DFT results

crystal; method; remark; reaction energy for separately adsorbed reactants and products [eV]
reaction Ti(CH3)2Cp2* → Ti(CH3)Cp2* + CH3* on Si/Ti-terminated Ti5Si3(0001); rev-vdW-DF2; "this method puts whole depositions too far uphill; the program warned about an electronic state; an adsorbate's ring lies on the surface, and has nearly left its metal"; -3.15